Calculated properties

r2SCAN on r2SCAN+rVV10 geometries gives a Ti atom (in Br3Ti; bonded to 3 Br, and to 2 O of the surface) of the adsorbed product of the step O-H* + TiBr4 → O-TiBr3* + HBr on hydroxylated anatase TiO2(001) surface (4.7 terminal OH/nm²) (surface coverage 0.78 nm⁻²) (remark: the real surface's full reconstruction is left out; the product may have lower forms) an atoms-in-molecules (AIM) charge on Ti in the ground state of 2.04 e, a q_Bader(Ti) with the core hole (hole charge included) of 1.76 e and an adsorbate's uptake of Bader electrons in response to core ionisation (overstates the charge transfer) of 0.44.